DFT results

| Crystal | Space group | Method | Result |
|---|---|---|---|
| monoclinic ZrPN3 | C2/c, no. 15 | r2SCAN meta-GGA | number of 4d electrons per zirconium atom in filled states 2.0; Zr 4d-band center vs. VBM (occupied states) -3.38 eV; number of 3p electrons per phosphorus atom in filled states 1.3; P 3p-band center vs. VBM (occupied states) -6.08 eV; number of 2p electrons per nitrogen atom in filled states 4.3; N 2p-band center vs. VBM (occupied states) -3.11 eV |
| orthorhombic Pr2TmCuS5 | Cmc2_1, no. 36 | r2SCAN meta-GGA | closest Cu–S contact distance 2.26 Å; closest Tm–S contact distance 2.59 Å; closest Pr–S contact distance 2.87 Å |